r²SCAN+rVV10 predicts that tetragonal Au2InGeTe4 (space group I-4) has a ΔHf of -0.1 eV atom⁻¹.
r2SCAN predicts that monoclinic MgPd3As (magnesium palladium arsenide) (space group C2/m) has a ΔHf of -0.5 eV atom⁻¹.
r²SCAN+rVV10 predicts that trigonal SrLaTe2 (strontium lanthanum telluride) (space group P-3m1) has a ΔHf of -1.9 eV atom⁻¹.
r2SCAN gives Sc6Zn5Si (space group Cmmm) a ΔHf of -0.5 eV atom⁻¹.
r2SCAN predicts that tetragonal intermetallic ThPb (space group I41/amd) has a ΔHf of -0.4 eV atom⁻¹.
r2SCAN predicts that La3Ru2B2N3 (space group I4/mmm) has a ΔHf of -1.1 eV atom⁻¹.
r2SCAN predicts that tetragonal ordered SrZn2Sn0.5Si1.5 (space group P-4m2) has a ΔHf of -0.3 eV atom⁻¹.
r²SCAN+U gives trigonal Ni3Cr10O18 (nickel chromium oxide) (space group P-3) a ΔHf of -2.1 eV atom⁻¹.
r2SCAN predicts that tetragonal LiHg2AlS4 (lithium mercury aluminum sulfide) (space group I-4) has a ΔHf of -0.8 eV atom⁻¹.
r²SCAN+rVV10 predicts that monoclinic C10H18N2O6 (space group P21) has a ΔHf of -0.5 eV atom⁻¹.
r²SCAN+rVV10 predicts that tetragonal CaIn2Se4 (calcium indium selenide) (space group I422) has a ΔHf of -1.1 eV atom⁻¹.
r2SCAN gives monoclinic Ag6Se2F (space group C2/m) a ΔHf of -0.3 eV atom⁻¹.